Computed values

Within r2SCAN, intermetallic Ir₂RhZn [Pmm2, No. 25] is found to have a volumetric mass density of 16.50 g/cm^3, an average nearest-neighbor distance ⟨dNN⟩ of 2.663 Å, an a-axis length of 2.730 Å, a lattice parameter b of 3.779 Å, a lattice parameter c of 5.390 Å and an average of the 12 shortest interatomic distances from the Zn site of 2.701 Å.